Calculated properties

With r²SCAN molecular dynamics, we obtain for the recoil ejection of Si from the surface of reconstructed β-Si$_3$N$_4$(0001) surface, free of adsorbates (kick 25° from the outward normal at a random open azimuth to the Si atom, which has 3 Si-N bonds to the surface and lies 0.66 Å below the highest atom, 1.50 nm² cell at 0 K, one trajectory after a recoil of 19.74 eV, the departing fragment being the kicked atoms with any ligands that hung on them, less any that have broken away) a maximum restoring force on the departing fragment of 5.92 eV/Å and an elevation gain of the outgoing fragment where the pull-back force peaks of 2.47 angstrom.
Calculations on the recoil ejection of Hf from the surface of rearranged form of bare monoclinic HfO2(001), then modified (added HCl: 0.9 per nm²) (kick along the outward normal to the Hf atom, which has 5 Hf-O and 1 Hf-Cl bonds to the surface and lies 1.97 Å below the highest atom, 1.06 nm² cell at 0 K, one trajectory after a recoil of 17.58 eV, the departing fragment being the kicked atoms with any ligands that hung on them, less any that have broken away) with r²SCAN molecular dynamics (remark: may be off, as the trajectory didn't conserve energy well) yield a maximum restoring force on the departing fragment of 7.22 eV/Å and an elevation gain of the outgoing fragment where the pull-back force peaks of 2.71 angstrom.